DFT results

crystal; space group; case; theory; ionization potential [eV]
tetragonal BeGa2O4(1 0 1) slab; I-42d, #122; -; DFT-r2SCAN; 6.6
delafossite LaCuO2; R-3m; (01-12) surface; r2SCAN+U; 4.6
rhombohedral MgPdO3(0001) slab; R-3, #148; -; r2SCAN+rVV10; 7.9
tetragonal HgZn2BeSe4(1 0 2) slab; I-42m, #121; -; r2SCAN+rVV10; 6.0
MgIn2SnN4; Pmn21; (110) surface; DFT-r2SCAN; 5.2
orthorhombic bismuth tantalate(0 1 0) slab; -; -; DFT-r2SCAN; 5.6
monoclinic Cs2VSe3(1 1 -1) slab; C2/m, #12; -; DFT-r2SCAN; 3.5
Be2AlF7; R-3; (01-12) surface; DFT-r2SCAN; 10.1